Simulation summary

V_O + F near the interface of a-HfO2 on a-InGaZn4O7, 1.0 Å into the amorphous HfO2 from interface 1 by r²SCAN (remark: one site in one model; the defect moves or rebonds away from this site; a lower structure may be missing; not checked against measurements) => Eb(F) referenced to F interstitial 4.1 Å inside a-HfO2, bound > 0, EF = EV of a-InGaZn4O7 -0.78 eV, EB, positive when bound, relative to interstitial F 4.1 Å deep in amorphous HfO2, EF at the centre of the amorphous InGaZn4O7 gap 0.35 eV, Eb(F) referenced to F interstitial 4.1 Å inside a-HfO2, bound > 0, EF = EC of a-InGaZn4O7 0.35 eV